Simulation summary

Sn4Ge5Si5 [#1], neutral tin antisite on the germanium site (site 3 of 5), 28-atom cell, chemical potentials of the pure elements
functional: DFT (LDA)
remark: doubtful: it includes the strain energy of another functional's geometry
ΔE_f: 0.03 eV

TiSiO4 [Cmmm], neutral Ti-on-Si antisite, 24-atom cell, from the pure elements
functional: RPBE
remark: doubtful: it includes the strain energy of another functional's geometry
ΔE_f: -0.76 eV

RuCoAl4 [R-3m], neutral Co-on-Al antisite (10-fold site), 24-atom cell, from the pure elements
functional: DFT-PBEsol
ΔE_f: 1.36 eV

ZrTiSi2 [#31], neutral zirconium monovacancy, 32-atom cell, chemical potentials of the pure elements
functional: DFT-PBE
ΔE_f: 3.85 eV

Al4SbAs3 [#215], neutral antimony monovacancy, 32-atom cell, chemical potentials of the pure elements
functional: MACE-MPA-0+D3(BJ) (machine-learned potential)
ΔE_f: 2.50 eV

MgZn5O6 [P3m1], neutral O interstitial, 36-atom cell, from the pure elements
functional: DFT-PBEsol
ΔE_f: 1.53 eV

orthorhombic perovskite barium metaplumbate, neutral oxygen monovacancy (4-fold site), 30-atom cell, chemical potentials of the pure elements
functional: DFT-r2SCAN
ΔE_f: 1.85 eV

Ta8C5 [#166], neutral tantalum monovacancy (4-fold site), Ta-rich limit, 26-atom supercell
functional: DFT-PBE
ΔE_f: 4.16 eV